Calculated properties

Calculations on CuRuO4 (space group I4_1md) with r2SCAN yield a largest atomic moment of 0.83 μB, a magnetisation of 0.00 T, a size of the spin polarisation at Fermi level of 0.00 % and a lead of parallel spins over the best other order of -49 meV per magnetic atom.

With r2SCAN, we obtain for NiCoTe2 (space group P-3m1) a largest atomic moment of 1.43 μB, a magnetisation of 0.00 T and a size of the spin polarisation at Fermi level of 0.00 %.

With r2SCAN, we obtain for CeNi2Al5 (space group Immm) a largest atomic moment of 0.91 μB, a magnetisation of 0.00 T, a size of the spin polarisation at Fermi level of 0.00 % and a lead of parallel spins over the best other order of -6 meV per magnetic atom.

Calculations on V12Ni (space group R-3m) with r2SCAN (remark: the magnetic order is undecided) yield a largest atomic moment of 1.07 μB, a magnetisation of 0.08 T and a size of the spin polarisation at Fermi level of 19 %.